Simulation summary

HSE06@PBE run on Bi₂Br₂ClI₃, nanosheet (remark: doubtful) finished: electron affinity = 3.85 eV
PBEsol run on CdZnO2, (11-20) film, about 8 Å thick (on the ordered crystal's own axes), with Hg for the outermost Cd finished: electron affinity = 5.08 eV
HSE06@PBE run on cubic ZrOS (001) surface, 11.5 Å film finished: electron affinity = 2.30 eV
MS2 run on Cs₂SiF₆ (110) surface (Fm3̄m), 12.5 Å film finished: electron affinity = 0.95 eV
HSE06 run on BiSbS3 (Cm), sheet, 1 layer finished: electron affinity = 4.74 eV
PBE0@PBE run on Na2Bi2S3Te (Cm), (010) surface, 4.2 Å film finished: electron affinity = 2.31 eV
r2SCAN run on ZrTiSnSe₆, nanosheet finished: electron affinity = 5.42 eV
r2SCAN run on InSb-I (110) surface, 9.4 Å film finished: electron affinity = 3.85 eV; vs experiment: electron affinity = 4.59 eV (single crystal, (110) face, photoelectric threshold minus gap)
LDA run on 2H-WSSe (P63mc), sheet, 3 layers (remark: doubtful) finished: electron affinity = 3.64 eV
rSCAN run on MoSTe, nanosheet (remark: doubtful) finished: electron affinity = 3.55 eV
r2SCAN+rVV10 run on MgSe, (112̄0)-oriented film, about 8 Å thick, with Te for the outermost Se finished: electron affinity = 3.11 eV
PBE+D4 run on In₃Se₂S (Cm), nanosheet, 2 layers finished: electron affinity = 4.58 eV
r2SCAN run on Cd₂SeTe (112̄0) surface (P3m1), 6.7 Å film finished: electron affinity = 3.76 eV
PBE run on CuPt-type InAlP₂ (112̄0) surface, 4.0 Å film finished: electron affinity = 3.67 eV
PBE run on SnHf3O8 (Immm), (001) surface, 10.2 Å film finished: electron affinity = 5.26 eV
PBEsol run on high-temperature clinoenstatite (MgSiO3) (C2/c), (001) surface, 4.9 Å film finished: electron affinity = 2.42 eV